Calculated properties

[HSE06] Mg2Hg2SSe3 [R3m], +1.5% strain along [1-100], no Poisson relaxation: calculated direct band gap = 0.888 eV, energy relative to the unstrained structure = 1.173 meV per atom, tension-positive uniaxial stress = 1.162 GPa